DFT results

We ran PBEsol on Ta2NbMo8 (C2/m) and found that its density of states N(E) averaged over approximately EF ± 0.4 eV is 0.528 states/eV per atom.